Computed values

Formula  Space group  Case  Functional  Remark  Result
α-quartz germanium oxide  P3_121  defect pair of Y incorporated on the Ge sublattice and an O vacancy  hybrid DFT (HSE06)  a lower state of Y_Ge–v_O(+2) may be missing  (2+/1+) level relative to the valence band maximum 0.93 eV; (2+/1+) level's depth below the conduction band minimum 4.54 eV
romarchite (stannous oxide)  -  defect pair of Ga incorporated on the Sn sublattice and K incorporated on the Sn sublattice  hybrid DFT (HSE06)  -  (0/2-) level relative to the valence band maximum 0.46 eV; (0/2-) level's depth below the conduction band minimum 0.15 eV
Pb2CdO2Cl2  C2/m  (20-3) surface, ending in Cl over Pb, Cd and O, from the bulk band edges  r2SCAN+rVV10  -  ionisation energy 6.24 eV
rhombohedral AgTi2(PO4)3 (silver titanium phosphate)  R-3c  (10-14) face, top layer O, then TiO  DFT (r2SCAN)  -  surface energy 0.84 J/m^2
tetragonal Ba3F2In2O5(0 0 1) surface  I4/mmm  top layer F, then Ba, from the bulk band edges  hybrid DFT (HSE06)  -  ionisation energy 3.95 eV
tetragonal AlCu2InSe4  I-42m  -  r2SCAN with HSE06 band edges  -  p-type pinning energy E_pin(p) − E_VBM -0.22 eV; n-type doping limit (E_CBM − E_F) 0.15 eV
tetragonal Ba3Sn2  P4_32_12  Ba vacancy, 4a position with (x, y, z) = (0.18, 0.18, 0)  r2SCAN with HSE06 band edges  -  (0/1-) level relative to the valence band maximum 0.05 eV; (0/1-) level's depth below the conduction band minimum 0.70 eV; (1-/2-) level relative to the valence band maximum 0.16 eV; (1-/2-) level's depth below the conduction band minimum 0.59 eV
NaFe(SO4)F·2H2O  P21/m  (001) surface, ending in O over O and 2 H, from the bulk band edges  hybrid DFT (HSE06)  -  electron affinity (EA) 1.61 eV
rhombohedral CrK3MnO8(11-20) surface  R3m  top layer 2 O, then K3MnCrO4, from the bulk band edges  DFT (r2SCAN)  -  electron affinity (EA) 5.73 eV
half-Heusler RuSbV  -  -  r2SCAN with HSE06 band edges  -  p-type pinning energy E_pin(p) − E_VBM 0.54 eV; n-type doping limit (E_CBM − E_F) 0.13 eV
monoclinic Au2Te3Ti(2 0 -1) surface  C2/m  top layer Te, then Te and TiTe  r2SCAN+rVV10  -  work function 4.61 eV
rhombohedral Sr3WO6 (tristrontium tungstate)  R-3  La incorporated on the Sr sublattice  hybrid DFT (HSE06)  further charges may be stable  (1+/0) level relative to the valence band maximum 4.08 eV; (1+/0) level's depth below the conduction band minimum 0.65 eV